Simulation summary

RPBE on r2SCAN geometries gives the Ga PKA in GaSb [F-43m] (E_recoil = 7.57 eV, single run, T = 0 K, N = 144 atoms, CN = 4 (Sb), PKA direction [0.27 -0.77 1], 48° off the PKA→Sb bond vector, impact parameter b = 1.1 Å to Ga 4.2 Å ahead) (remark: not checked against measurements) a trajectory's peak potential energy above that of the defect-free crystal of 5.48 eV. optB88-vdW on rev-vdW-DF2 geometries gives an ordered monolayer of the alcohol C10H5F17O (R-OH → RO* + ½ H2, R = 1H,1H,2H,2H-perfluorodecyl) on clean iridium (111) surface (2.24 molecules per square nanometre, with 1 in the computational cell) (remark: this kind of calculation missed its lab check; such changes were mostly too negative; noisy by about 0.05 eV) a work function difference (coated minus uncoated) of 0.14 eV. HSE06 gives diffusion of interstitial K in cuprite (Cu2O) (path: the lowest for long-range travel, charge +1) (remark: not checked against measurements) a migration barrier E_m of 0.45 eV. HSE06 on r2SCAN+rVV10 geometries gives KNbO3 in its perovskite form ((111) film, 0% epitaxial strain, Cm phase) (remark: not checked against measurements; functionals give different space groups) a computed band gap of 3.53 eV. ωB97M-V without VV10//ωB97X-D3(BJ) predicts that gaseous Se(NH2)(NHtBu) (name: amido(tert-butylamido)selenium) has a molecular dipole moment of 2.06 D. r2SCAN+rVV10//rev-vdW-DF2 gives Si3H8* → SiH3SiH2* + SiH3* on Si-terminated NiSi2(111) with 7.8 CO nm⁻² preadsorbed (lateral cell area: 1.15 nm²) (remark: the same calculation in rev-vdW-DF2 missed its lab check on clean surfaces' barriers; the surface itself rearranges; the layer rearranges into a lower form than its reference; an adsorbed state may be short-lived; the layer has a lower arrangement that the search missed; counts from the reactant's rearranged layer; the top may be too high, as its layer is in a higher form than the reactant's; the layer is metastable; only an estimate, as no saddle converged) a transition-state energy relative to the adsorbed reactant of 1.65 eV. PBEsol gives the band of the bend of OH bonded to Si (mixed with the Si-O stretch of OH bonded to Si; the higher in wavenumber of 2 such; one mode per cell) at the reacting site after the step In-O-H* + HfCl4 → In-O-HfCl3* + HCl (earlier: InMe3 binds at O-H and loses Me as CH4, then H2O replaces the grafted group's Me with OH, releasing CH4 (twice)) on hydroxylated α-cristobalite SiO2(101) (single silanols, 4.9 OH/nm²) (A_cell = 1.6 nm²) (remark: not checked against measurements; another conformer than in r2SCAN+rVV10; the product may have lower forms) an absolute IR intensity A per cell (E-field perpendicular to the surface) of 7.5 km/mol. rev-vdW-DF2 gives Au on 1L 1T-SnS2 (one adsorbed atom) (remark: the same calculation in r2SCAN+rVV10 missed its lab check on metal adatoms) an adatom binding energy relative to the free atom (negative = bound) of -1.986 eV. PBEsol ΔSCF on r2SCAN+rVV10 geometries predicts that a C atom (in C2H6In; bonded to 3 H and In; one of 2 alike) of the adsorbed product of the step InMe3 → InMe2* + Me* on p(2×1)-O/W(110) (0.5 ML, threefold hollow) (θ = 0.88 nm⁻²) (remark: not checked against measurements; the product may have lower forms) has a work-function-corrected C 1s BE shift (adsorbate-free surface Φ added) relative to C coordinated to 3 H and one In in trimethylindium (TMI) vapor of -1.06 eV. HSE06-D3(BJ)//r2SCAN+rVV10 predicts that the etch step (*N)2(*NH)Si(CH3) + HF(g) + H2O(g) → (*N)2(*NH)SiF + CH4(g) + H2O(g) (HF replacing CH3, with H2O as the proton's relay) on β-Si3N4(0001) with 6.0 NH2 and 6.0 NH per nm² (1.50 nm² cell) (remark: not checked against measurements; a proton is already shared or passed in the adsorbed state) has a combined adsorption energy E_ads of both molecules in the pre-reaction complex (negative if favourable) of -1.28 eV. harmonic transition-state theory on rev-vdW-DF2 predicts that CH3CH(a) → CH3(a) + CH(a), HfN(100), Hf/N termination (remark: this method missed its lab check on barriers) has a log10(k_f/s⁻¹) at 200 °C of -5.4, a log10(k_f/s⁻¹) at 300 °C of -2.2, a log10(k_f/s⁻¹) at 400 °C of 0.0 and a lg(k_rev/s⁻¹) at 300 °C, site-normalised, unit coverages of -1.7. r2SCAN+rVV10 predicts that the reaction OH* + H2O2 → OOH* + H2O (surface group's replacement) on hydroxylated α-Al2O3(0001) (15.3 bridging OH nm⁻²) (lateral cell size 1.37 nm²) has a zero-point energy correction to the activation barrier from the adsorbed state of -0.07 eV, a zero-point energy correction to the transition-state energy relative to the separated reactants of -0.03 eV and a ΔZPE of adsorption prior to reaction of 0.04 eV.